DFT results

r2SCAN+rVV10+SOC gives Ti2Se3 (R-3m, rhombohedral) (+2% uniaxial strain along [11-20], other dimensions held) a near-Fermi-level density of states (DOS, window half-width ≈ 0.2 eV) of 0.736 states/eV per atom.
hybrid DFT (HSE06) gives Zr2PbC (P63/mmc) a near-Fermi-level density of states (DOS, window half-width ≈ 0.2 eV) of 0.347 states/eV per atom.